First-principles data

optB88-vdW//rev-vdW-DF2 run on surface step Ir(chd)* → Ir(cyclo[CH2CHCHCHCHCH])* + H* on the Ir(100) surface, chd: 1,3-cyclohexadiene (remark: the same calculation in rev-vdW-DF2 missed its lab check) finished: activation barrier from the adsorbed reactant = 0.57 eV
RPBE//rev-vdW-DF2 run on the reaction O2* → 2 O* on Rh(211) precovered with 1.7 (EtCp) per nm², 1.78 nm² cell (remark: it may split as it lands) finished: activation barrier from the adsorbed reactant = 0.17 eV
rev-vdW-DF2 run on reaction Ni(iPr-dad)2* → Ni(CH3CH(CH3)NCHCHNC(CH3)CH3)(iPr-dad)* + H* on Ni/Si-terminated NiSi(111) precovered with 3.9 I per nm², 1.54 nm² cell, iPr-dad: 1,4-diisopropyl-1,4-diazabutadiene (remark: this method missed its lab check on clean surfaces' barriers) finished: activation barrier from the adsorbed reactant = 0.57 eV
optB88-vdW//rev-vdW-DF2 run on SiH2(CH3)2* dissociation to SiH(CH3)2* + H* at the (110) surface of tungsten (remark: the same calculation in rev-vdW-DF2 missed its lab check; it probably has a faster way to split) finished: activation barrier from the adsorbed reactant = 0.06 eV, energy of the transition state relative to the gas-phase reactant = -2.09 eV
RPBE//rev-vdW-DF2 run on surface dissociation step CH3C(CH2)NCCH3* + * → CH3CNC(CH2)CH2* + H* on Co/Si-terminated CoSi2(110) (remark: the surface itself rearranges) finished: activation barrier from the adsorbed reactant = 0.81 eV
optB88-vdW//rev-vdW-DF2 run on reaction ZrCp2* → Zr(cyclo[CCHCHCHCH])(Cp)* + H* on Al-terminated D023-ZrAl3(110) (remark: the same calculation in rev-vdW-DF2 missed its lab check) finished: activation barrier from the adsorbed reactant = 0.93 eV
r2SCAN+rVV10//rev-vdW-DF2 run on reaction NiCp(NO)* → Ni(cyclo[CCHCHCHCH])(NO)* + H* on Al/Ni-terminated NiAl(110) precovered with 12.8 Al per nm², 0.94 nm² of surface per periodic cell (remark: the same calculation in rev-vdW-DF2 missed its lab check on clean surfaces' barriers; the surface itself rearranges; the barrier may be too low, as DFT didn't follow the whole path) finished: activation barrier from the adsorbed reactant = 1.61 eV, energy of the transition state relative to the gas-phase reactant = -1.83 eV
r2SCAN+rVV10//rev-vdW-DF2 run on reaction Mo(PhMe)2* → Mo(PhMe)* + PhMe* on Mo(110) precovered with 9.1 NH per nm², 1.75 nm² of surface per periodic cell (remark: the same calculation in rev-vdW-DF2 missed its lab check on clean surfaces' barriers; the layer has a lower arrangement that the search missed; the path may rise further; only an estimate, as no saddle converged) finished: activation barrier from the adsorbed reactant = 0.65 eV
r2SCAN+rVV10//rev-vdW-DF2 run on the reaction RuCl4* → RuCl3* + Cl* on Ru(0001) precovered with 9.8 O per nm², 1.02 nm² cell (remark: the same calculation in rev-vdW-DF2 missed its lab check on clean surfaces' barriers; may be bound too weakly, as this method favours another spin) finished: activation barrier from the adsorbed reactant = 0.37 eV, energy of the transition state relative to the gas-phase reactant = -2.65 eV, energy of the transition state less that on the clean surface, both relative to the gas = 3.78 eV
RPBE//rev-vdW-DF2 run on reaction Ru(tmm)(CO)3* → Ru(CH2C(CH)CH2)(CO)3* + H* on Al-terminated RuAl(100) precovered with 3.1 CH3CH(CH2)CH3 per nm², 1.61 nm² cell, tmm: trimethylenemethane (remark: the reactant is unbound in this method, so this means little) finished: activation barrier from the adsorbed reactant = 1.59 eV
rev-vdW-DF2 run on CH3CHCHC(CH3)O* → CH3CCHC(CH3)O* + H* step on the (101) face of Al/Cu-terminated θ-CuAl2 (remark: this method missed its lab check) finished: activation barrier from the adsorbed reactant = 1.10 eV, energy of the transition state relative to the gas-phase reactant = -0.69 eV
optB88-vdW//rev-vdW-DF2 run on reaction TaCp2* → Ta(Cp)* + (Cp)* on N-terminated ε-TaN(10-11) (remark: the same calculation in rev-vdW-DF2 missed its lab check; only an estimate, as no saddle converged) finished: activation barrier from the adsorbed reactant = 0.97 eV
r2SCAN+rVV10//rev-vdW-DF2 run on cyclo[CH(SiH)CHCHCHCH](ads) → Cp(ads) + SiH(ads) on C54-TiSi2(131) with Si/Ti termination (a < b < c setting) (remark: the same calculation in rev-vdW-DF2 missed its lab check) finished: activation barrier from the adsorbed reactant = 0.15 eV
r2SCAN+rVV10//rev-vdW-DF2 run on the reaction Pt(CH3)3(Cp)* → Pt(CH3)2(Cp)* + CH3* on Si-terminated PtSi(011) (axes b < a < c) precovered with 3.8 CH3 per nm², 1.58 nm² cell (remark: the same calculation in rev-vdW-DF2 missed its lab check on clean surfaces' barriers; the saddle is mainly another motion than the bond's breaking) finished: activation barrier from the adsorbed reactant = 0.97 eV, energy of the transition state relative to the gas-phase reactant = -0.96 eV
optB88-vdW//rev-vdW-DF2 run on reaction Ni(CH2CHCH2)(Cp)* → Ni(CH2CHCH2)* + (Cp)* on Ni-terminated δ-Ni2Si(100) (axes b < a < c) precovered with 3.8 Cl per nm², 1.05 nm² of surface per periodic cell (remark: the same calculation in rev-vdW-DF2 missed its lab check on clean surfaces' barriers; the layer rearranges into a higher form than its reference, and a lower one may exist; close to its periodic image, so may depend on the cell's size; DFT didn't follow the whole path) finished: activation barrier from the adsorbed reactant = 0.41 eV, energy of the transition state relative to the gas-phase reactant = -1.88 eV, energy of the transition state less that on the clean surface, both relative to the gas = 0.94 eV